| compound | symmetry | case | method | share of the mode's kinetic energy (on the defect's P) | share of the mode's kinetic energy (on a Ga 2.23 Å from the defect's P) | share of the mode's kinetic energy (on a Ga 2.20 Å from the defect's P) | share of the mode's kinetic energy (on a Ga 2.22 Å from the defect's P) | angle of the motion from the c axis (for the defect's P) [degrees] |
|---|---|---|---|---|---|---|---|---|
| wurtzite GaN | P63mc | P on N's site next to a vacancy of N, charge +1, C1 symmetry, local vibrational mode: the 3rd highest of 3, mainly a stretch of Ga-P, in a phonon gap | r²SCAN | 0.73 | 0.17 | 0.03 | 0.03 | 73 |